4H-polytype SiC, (0001) surface with bilayer steps, remaining dangling bonds terminated by H, reaction SiHCl(g) → SiHCl* (addition to dangling bonds; one Si atom bonds to the bare site) at a bare C atom at a step's edge, H adsorbed on a neighbouring C atom, 2.62 nm² slab cell | r2SCAN+rVV10 | d_Si-C (new bond, final state): 1.90 Å